Calculated properties

compound & symmetry & functional & cell length a [Å] & lattice parameter b [Å] & lattice parameter c [Å] & theoretical density [g/cm^3] & average nearest-neighbor distance [Å] & min. internuclear distance [Å] \\
\hline
orthorhombic FeCoPt2 & #47 & GGA-PBEsol & 2.674 & 3.685 & 5.355 & 15.89 & 2.637 & 2.634 \\